Computed values

Task: estimate the r²SCAN result for NbW2CN2 [C2, No. 5].
Answer: density of states within about 0.2 eV of the Fermi level 0.298 states/eV per atom

Q: What does GGA-PBEsol give for the (100) face of YAgTe2 [P-421m, No. 113] (17.3 Å thick)?
A: The ionization potential is 5.25 eV.

Task: estimate the PBE+D3(BJ) result for the (010) face of SnGeO4 [Pmn21, No. 31] (9.3 Å thick).
Answer: ionization potential 8.04 eV

Q: What does WC give for Sc3InN4 [R-3m, No. 166]?
A: The calculated smallest direct gap is 1.608 eV.